Computed values

monoclinic NaLa2RuO6 [#14] by r²SCAN → electron density of states mass 4.3 m_e, effective density of conduction states at 300 K 2.3e+20 per cm³, distance to the next conduction band of its spin 0.10 eV, hole mass 5.7 m_e, hole density of states mass 5.4 m_e, effective density of valence states at 300 K 3.1e+20 per cm³
orthorhombic Gd2CrSbO7 [#74] by r2SCAN+U → electron density of states mass 0.43 m_e, effective density of conduction states at 300 K 7.1e+18 per cm³, distance to the next conduction band of its spin 0.54 eV, distance to the conduction bottom of the other spin 0.11 eV, hole mass 1.8 m_e, hole density of states mass 1.1 m_e
monoclinic NaLiPr2Te4 [#10] by r2SCAN+rVV10 → electron density of states mass 0.88 m_e, effective density of conduction states at 300 K 2.1e+19 per cm³, distance to the next conduction band 0.01 eV, hole mass 0.64 m_e, hole density of states mass 1.3 m_e, effective density of valence states at 300 K 3.9e+19 per cm³
monoclinic SrIn2I4 [#12] by r2SCAN+rVV10 → electron density of states mass 0.63 m_e, effective density of conduction states at 300 K 1.3e+19 per cm³, distance to the next conduction band 0.09 eV, hole mass 1.2 m_e, hole density of states mass 1.2 m_e, effective density of valence states at 300 K 3.2e+19 per cm³
monoclinic Li2TiSe3 [#12] by r²SCAN → electron density of states mass 2.2 m_e, effective density of conduction states at 300 K 7.9e+19 per cm³, distance to the next conduction band 0.02 eV, hole mass 0.48 m_e, hole density of states mass 0.88 m_e, effective density of valence states at 300 K 2.1e+19 per cm³
monoclinic Pb8Zr5Ti3O24 [#6] by r²SCAN → electron density of states mass 5.0 m_e, effective density of conduction states at 300 K 2.8e+20 per cm³, distance to the next conduction band 0.09 eV, hole mass 0.69 m_e, hole density of states mass 0.74 m_e, effective density of valence states at 300 K 1.6e+19 per cm³
Ba2MgAl2As4 [C2/m] by r2SCAN+rVV10 → electron density of states mass 0.54 m_e, effective density of conduction states at 300 K 9.9e+18 per cm³, distance to the next conduction band 0.83 eV, hole mass 0.61 m_e, hole density of states mass 2.8 m_e, effective density of valence states at 300 K 1.2e+20 per cm³
monoclinic Ra2Cu2NpS5 [#12] by r²SCAN → electron density of states mass 7.7 m_e, effective density of conduction states at 300 K 5.4e+20 per cm³, distance to the next conduction band of its spin 0.01 eV, hole mass 1.3 m_e, hole density of states mass 1.7 m_e, effective density of valence states at 300 K 5.6e+19 per cm³
orthorhombic MgTi2O4 [#74] by r2SCAN+U → electron density of states mass 11 m_e, effective density of conduction states at 300 K 8.9e+20 per cm³, distance to the next conduction band of its spin 0.15 eV, hole mass 4.6 m_e, hole density of states mass 4.7 m_e, effective density of valence states at 300 K 2.6e+20 per cm³
Mn6O7F5 [C2] by r2SCAN+U → electron density of states mass 5.5 m_e, effective density of conduction states at 300 K 3.3e+20 per cm³, distance to the next conduction band of its spin 0.24 eV, hole mass 5.7 m_e, hole density of states mass 6.4 m_e, effective density of valence states at 300 K 4e+20 per cm³
rhombohedral Rb2AuI [#166] by r2SCAN+rVV10 → electron density of states mass 1.2 m_e, effective density of conduction states at 300 K 3.3e+19 per cm³, distance to the next conduction band 1.14 eV, hole mass 4.3 m_e, hole density of states mass 12 m_e, effective density of valence states at 300 K 1.1e+21 per cm³
triclinic C6H16GeI2P2 [#2] by r2SCAN+rVV10 → electron density of states mass 1.5 m_e, effective density of conduction states at 300 K 4.5e+19 per cm³, distance to the next conduction band 0.25 eV, hole mass 4.6 m_e, hole density of states mass 5.6 m_e, effective density of valence states at 300 K 3.4e+20 per cm³
BaAu(SeO3)2 [C2/c] by r²SCAN → electron density of states mass 8.2 m_e, effective density of conduction states at 300 K 5.9e+20 per cm³, distance to the next conduction band of its spin 0.00 eV, hole mass 12 m_e, hole density of states mass 11 m_e, effective density of valence states at 300 K 9.8e+20 per cm³
monoclinic C15H14BrN3O4 [#4] by r2SCAN+rVV10 → electron density of states mass 14 m_e, effective density of conduction states at 300 K 1.3e+21 per cm³, distance to the next conduction band 0.00 eV, hole density of states mass 20 m_e, effective density of valence states at 300 K 2.3e+21 per cm³, distance to the next valence band 0.00 eV
orthorhombic KNa2BO3 [#59] by r²SCAN → electron density of states mass 0.52 m_e, effective density of conduction states at 300 K 9.3e+18 per cm³, distance to the next conduction band 2.67 eV, hole mass 2.7 m_e, hole density of states mass 3.2 m_e, effective density of valence states at 300 K 1.4e+20 per cm³
triclinic C7H15B10N [#2] by r2SCAN+rVV10 → electron density of states mass 4.6 m_e, effective density of conduction states at 300 K 2.5e+20 per cm³, distance to the next conduction band 0.11 eV, hole density of states mass 19 m_e, effective density of valence states at 300 K 2.1e+21 per cm³, distance to the next valence band 0.17 eV
cubic Rb4SrMn3F12 [#229] by r2SCAN+U → electron density of states mass 0.50 m_e, effective density of conduction states at 300 K 8.8e+18 per cm³, distance to the next conduction band of its spin 1.47 eV, hole mass 4.9 m_e, hole density of states mass 11 m_e, effective density of valence states at 300 K 8.9e+20 per cm³
loellingite iron diarsenide by r²SCAN → electron density of states mass 2.4 m_e, effective density of conduction states at 300 K 9.6e+19 per cm³, distance to the next conduction band 0.33 eV, hole mass 2.0 m_e, hole density of states mass 6.9 m_e, effective density of valence states at 300 K 4.6e+20 per cm³
monoclinic Sr2La3NpN6 [#12] by r²SCAN → electron density of states mass 1.4 m_e, effective density of conduction states at 300 K 4.3e+19 per cm³, distance to the next conduction band of its spin 0.48 eV, hole mass 6.5 m_e, hole density of states mass 7.8 m_e, effective density of valence states at 300 K 5.4e+20 per cm³
tetragonal Rb2TiMoN4 [#82] by r²SCAN → electron density of states mass 0.94 m_e, effective density of conduction states at 300 K 2.3e+19 per cm³, distance to the next conduction band 0.44 eV, hole mass 0.88 m_e, hole density of states mass 1.6 m_e, effective density of valence states at 300 K 4.9e+19 per cm³
monoclinic YNb(PO4)2(SO4) [#9] by r²SCAN → electron density of states mass 6.7 m_e, effective density of conduction states at 300 K 4.3e+20 per cm³, distance to the next conduction band 0.08 eV, hole mass 5.0 m_e, hole density of states mass 5.7 m_e, effective density of valence states at 300 K 3.4e+20 per cm³
triclinic C14H30CuN8O2S2 [#2] by r2SCAN+rVV10 → electron density of states mass 5.3 m_e, effective density of conduction states at 300 K 3.1e+20 per cm³, distance to the next conduction band of its spin 2.72 eV, distance to the conduction bottom of the other spin 2.77 eV, hole mass 5.1 m_e, hole density of states mass 3.8 m_e
rhombohedral RbTl2CrBr6 [#148] by r2SCAN+U+rVV10 → electron density of states mass 2.8 m_e, effective density of conduction states at 300 K 1.2e+20 per cm³, distance to the next conduction band of its spin 0.09 eV, distance to the conduction bottom of the other spin 1.46 eV, hole mass 1.5 m_e, hole density of states mass 0.93 m_e
chlorspodiosite (Ca2(PO4)Cl) by r²SCAN → electron density of states mass 0.56 m_e, effective density of conduction states at 300 K 1.1e+19 per cm³, distance to the next conduction band 0.52 eV, hole mass 2.2 m_e, hole density of states mass 3.9 m_e, effective density of valence states at 300 K 1.9e+20 per cm³
tetragonal Ra2SnO4 [#139] by r²SCAN → electron density of states mass 0.32 m_e, effective density of conduction states at 300 K 4.5e+18 per cm³, distance to the next conduction band 1.48 eV, hole mass 1.7 m_e, hole density of states mass 4.2 m_e, effective density of valence states at 300 K 2.1e+20 per cm³
Ba4GaNbO8 [P21/c] by r²SCAN → electron density of states mass 4.1 m_e, effective density of conduction states at 300 K 2.1e+20 per cm³, distance to the next conduction band 0.00 eV, hole mass 13 m_e, hole density of states mass 11 m_e, effective density of valence states at 300 K 9.3e+20 per cm³
tetragonal SrCaMnTiO6 [#99] by r2SCAN+U → electron density of states mass 1.3 m_e, effective density of conduction states at 300 K 3.8e+19 per cm³, distance to the next conduction band of its spin 1.01 eV, hole mass 1.6 m_e, hole density of states mass 3.0 m_e, effective density of valence states at 300 K 1.3e+20 per cm³
K3VO(CO3)(O2)2 [Cm] by r²SCAN → electron density of states mass 11 m_e, effective density of conduction states at 300 K 8.9e+20 per cm³, distance to the next conduction band 0.25 eV, hole mass 34 m_e, hole density of states mass 20 m_e, effective density of valence states at 300 K 2.2e+21 per cm³
Ra2CrPaO6 [Fm-3m] by r2SCAN+U → electron density of states mass 30 m_e, effective density of conduction states at 300 K 4e+21 per cm³, distance to the next conduction band of its spin 0.01 eV, hole mass 2.6 m_e, hole density of states mass 3.5 m_e, effective density of valence states at 300 K 1.6e+20 per cm³
Ho2O3 [C2/m] by r²SCAN → electron density of states mass 1.1 m_e, effective density of conduction states at 300 K 2.8e+19 per cm³, distance to the next conduction band 0.72 eV, hole mass 3.1 m_e, hole density of states mass 3.9 m_e, effective density of valence states at 300 K 2e+20 per cm³
monoclinic CH5ClN6 [#14] by r2SCAN+rVV10 → electron density of states mass 4.4 m_e, effective density of conduction states at 300 K 2.3e+20 per cm³, distance to the next conduction band 0.00 eV, hole mass 6.3 m_e, hole density of states mass 8.1 m_e, effective density of valence states at 300 K 5.8e+20 per cm³
trigonal BiMgF6 [#163] by r²SCAN → electron density of states mass 1.7 m_e, effective density of conduction states at 300 K 5.6e+19 per cm³, hole mass 12 m_e, hole density of states mass 20 m_e, effective density of valence states at 300 K 2.2e+21 per cm³, distance to the next valence band of its spin 2.09 eV